r²SCAN+U predicts that Mn3CoO4 (space group Amm2, #38) has a shear elastic modulus of 22 GPa and an E of 61 GPa.
r²SCAN predicts that MnCo2Ge2 (space group P-3m1) has a shear elastic modulus of 57 GPa and an E of 149 GPa.
r²SCAN gives NbLi4O5 (space group P-1, #2) a shear elastic modulus of 49 GPa and an E of 122 GPa.
r²SCAN gives LiNi8Si2 (space group Immm) a shear elastic modulus of 72 GPa and an E of 192 GPa.
r²SCAN gives CaCN2 (space group R-3m) a shear elastic modulus of 19 GPa and an E of 53 GPa.
r²SCAN+rVV10 gives Sn2(PO4)Cl (space group P-1) a shear elastic modulus of 13 GPa and an E of 32 GPa.
r²SCAN+U predicts that WMn3O6 (space group Pa-3, #205) has a shear elastic modulus of 47 GPa and an E of 124 GPa.
r²SCAN gives Fe10ThGe2 (space group Immm, #71) a shear elastic modulus of 70 GPa and an E of 180 GPa.
r²SCAN predicts that ReMgO3 (space group R3c, #161) has a shear elastic modulus of 92 GPa and an E of 241 GPa.
r²SCAN predicts that CoFeGe2 (space group P-3m1, #164) has a shear elastic modulus of 57 GPa and an E of 149 GPa.
r²SCAN predicts that Mg2SiO4 (space group Pmma, #51) has a shear elastic modulus of 120 GPa and an E of 294 GPa. In experiments on Mg2SiO4 (orthorhombic, Pnma), the Young's modulus is 201 GPa (293 K, polycrystal average from single-crystal data). In experiments on Mg2SiO4 (wadsleyite (β)), the shear modulus is 114 GPa (single crystal, 298 K, isotropic aggregate value).
r²SCAN predicts that Pt6ZrHf (space group R-3m, #166) has a shear elastic modulus of 108 GPa and an E of 282 GPa.
r²SCAN gives AlMnNbLi (space group F-43m, #216) a shear elastic modulus of 58 GPa and an E of 144 GPa.
r²SCAN+rVV10 predicts that B6S (space group Pbcm, #57) has a shear elastic modulus of 148 GPa and an E of 337 GPa.
r²SCAN predicts that Ta3Fe5O15 (space group C2/c, #15) has a shear elastic modulus of 48 GPa and an E of 129 GPa.
r²SCAN predicts that V2SnO6 (space group P321, #150) has a shear elastic modulus of 94 GPa and an E of 246 GPa.
r²SCAN gives AlFeCoLi2S5 (space group P1, #1) a shear elastic modulus of 22 GPa and an E of 59 GPa.
r²SCAN predicts that CuYO3 (space group Pnma, #62) has a shear elastic modulus of 67 GPa and an E of 172 GPa.
r²SCAN predicts that CrNiO4 (space group Cmcm, #63) has a shear elastic modulus of 57 GPa and an E of 140 GPa.
r²SCAN gives SrZrNSF (space group P4/nmm) a shear elastic modulus of 35 GPa and an E of 92 GPa.
r²SCAN gives TiGeO4 (space group I41/a, #88) a shear elastic modulus of 57.3 GPa and an E of 158 GPa.
r²SCAN predicts that Fe4LiNa3O12 (space group R3, #146) has a shear elastic modulus of 50 GPa and an E of 129 GPa.
r²SCAN gives Rh3Ni2Th (space group P6/mmm, #191) a shear elastic modulus of 77 GPa and an E of 206 GPa.
r²SCAN gives FeCo2Ga4 (space group Cmmm) a shear elastic modulus of 71 GPa and an E of 179 GPa.
r²SCAN gives TiZr2O6 (space group C2/c, #15) a shear elastic modulus of 43 GPa and an E of 120 GPa.
r²SCAN predicts that PdScB (space group Pmmm, #47) has a shear elastic modulus of 80 GPa and an E of 205 GPa.
r²SCAN predicts that CrMoC (space group Pna21, #33) has a shear elastic modulus of 130 GPa and an E of 323 GPa.
r²SCAN+U gives V3O4 (space group Fmmm, #69) a shear elastic modulus of 120 GPa and an E of 299 GPa.
r²SCAN gives HfLi2O3 (space group C2/c, #15) a shear elastic modulus of 69 GPa and an E of 173 GPa.
r²SCAN+U predicts that Mo2SbO6 (space group P42/mnm, #136) has a shear elastic modulus of 86 GPa and an E of 228 GPa.
r²SCAN gives Tc4Li2O9 (space group C2/c, #15) a shear elastic modulus of 80 GPa and an E of 203 GPa.
r²SCAN predicts that Mn3V2C3 (space group C2/m, #12) has a shear elastic modulus of 93 GPa and an E of 235 GPa.